First-principles data

PBEsol+D3 run on GaInSSe, Zn on the Ga site in a sheet, 1 in 9 (remark: doubtful: a missing or small moment may come from starting with too little spin, or none) finished: electron work function = 5.6 eV
PBEsol run on AuIn2, (110) film, about 9 Å thick, with Cd for the outermost Au finished: electron work function = 4.1 eV